DFT results

A Hf atom (in C6H18HfN3; bonded to 3 N, and to N of the surface) of the adsorbed product of the step Hf(NMe2)4 → Hf(NMe2)3* + NMe2* on clean (100)-oriented TiN surface (adsorbed at an areal density of 0.86/nm²) was studied in r²SCAN ΔSCF on r²SCAN+rVV10 geometries (remark: not checked against measurements; the program warned about the relaxation's electronic state; the product may have lower forms; less sure for a transition metal in a compound), where its core-level Hf 4f7/2 binding-energy shift (relative to Hf bonded to 4 N in gaseous Hf(NMe2)4, after adding the adsorbate-free surface's work function) equals -1.96 eV, its initial-state part of the Hf 4f7/2 shift (relative to Hf bonded to 4 N in gaseous Hf(NMe2)4, after adding the adsorbate-free surface's work function) equals 0.77 eV and its final-state (screening) part of the Hf 4f7/2 shift (relative to Hf bonded to 4 N in gaseous Hf(NMe2)4, after adding the adsorbate-free surface's work function) equals -2.73 eV.
Within PBEsol ΔSCF on r²SCAN+rVV10 geometries, a Hf atom (in C8H21HfN2O; bonded to 2 N and O, and to 2 O of the surface) of the adsorbed product of the step O-Hf(NEt2)3* + H2O → O-Hf(NEt2)2(OH)* + HNEt2 (earlier: Hf(NEt2)4 binds at O-H and loses NEt2 as HNEt2) on hydroxyl-covered monoclinic HfO<sub>2</sub>(-111) with OH densities of 2.3 nm⁻² (terminal) and 2.3 nm⁻² (bridging) (adsorbed at an areal density of 0.76/nm²) (remark: its lab check passed, but had no case like this; the product may have lower forms; less sure for a transition metal in a compound) is found to have a core-level Hf 4f7/2 binding-energy shift (relative to the substrate's own line) of -0.40 eV.
Within HSE06 ΔSCF on r²SCAN+rVV10 geometries, a Hf atom (bonded to 4 Cl, and to 2 Si of the surface) of intact adsorbed HfCl4 on bare Si(100) slab with p(2×2) dimer buckling (adsorbed at an areal density of 0.85/nm²) (remark: not checked against measurements; at best metastable, as a reacted form is lower; less sure, as electrons probably drifted into a level that the hole pulls down; less sure for a transition metal in a compound) is found to have a core-level Hf 4f7/2 binding-energy shift (relative to Hf bonded to 4 Cl in gaseous HfCl4) of -2.02 eV.
Within HSE06 ΔSCF on r²SCAN+rVV10 geometries, a Hf atom (in C8H13HfO; bonded to O and 6 C, and to O of the surface) of the adsorbed product of the step O-H* + Hf(MeCp)2Me(OMe) → O-Hf(MeCp)Me(OMe)* + MeCpH on hydroxylated α-cristobalite SiO<sub>2</sub>(101) (single silanols, 4.9 OH/nm²) (adsorbed at an areal density of 0.61/nm²) (remark: not checked against measurements; the product may have lower forms; less sure for a transition metal in a compound) is found to have a core-level Hf 4f7/2 binding-energy shift (relative to Hf bonded to O and 11 C in gaseous Hf(MeCp)2Me(OMe)) of 0.78 eV.
A Hf atom (in C6H18HfN3; bonded to 3 N, and to 3 O of the surface) of the adsorbed product of the step Hf(NMe2)4 → Hf(NMe2)3* + NMe2* on clean m-ZrO<sub>2</sub>(-111) (adsorbed at an areal density of 0.75/nm²) was studied in r²SCAN ΔSCF on r²SCAN+rVV10 geometries (remark: not checked against measurements; the product may have lower forms; less sure for a transition metal in a compound), where its core-level Hf 4f7/2 binding-energy shift (relative to Hf bonded to 4 N in gaseous Hf(NMe2)4) equals 0.72 eV, its initial-state part of the Hf 4f7/2 shift (relative to Hf bonded to 4 N in gaseous Hf(NMe2)4) equals 1.68 eV and its final-state (screening) part of the Hf 4f7/2 shift (relative to Hf bonded to 4 N in gaseous Hf(NMe2)4) equals -0.96 eV.
Within HSE06 ΔSCF on r²SCAN+rVV10 geometries, a Hf atom (in H6HfN3; bonded to 3 N, and to 2 N of the surface) of the adsorbed product of the step N-Hf(NH2)2(NEtMe)* + NH3 → N-Hf(NH2)3* + HNEtMe (earlier: Hf(NEtMe)4 binds at N-H and loses NEtMe as HNEtMe, then NH3 replaces the grafted group's NEtMe with NH2, releasing HNEtMe (twice)) on β-Si<sub>3</sub>N<sub>4</sub> (0001) with surface densities of 6.0 nm⁻² for NH<sub>2</sub> and 6.0 nm⁻² for NH (adsorbed at an areal density of 0.67/nm²) (remark: not checked against measurements; the product may have lower forms; less sure for a transition metal in a compound) is found to have a core-level Hf 4f7/2 binding-energy shift (relative to Hf bonded to 4 N in gaseous Hf(NEtMe)4) of -0.71 eV.
A Hf atom (bonded to 4 O, and to 2 Cu of the surface) of intact adsorbed Hf(OMe)4 on bare Cu(111) (coverage 1.14 per nm²) was studied in PBEsol ΔSCF on r²SCAN+rVV10 geometries (remark: not checked against measurements; less sure for a transition metal in a compound), where its core-level Hf 4f7/2 binding-energy shift (relative to Hf bonded to 4 O in gaseous Hf(OMe)4, after adding the adsorbate-free surface's work function) equals -0.73 eV.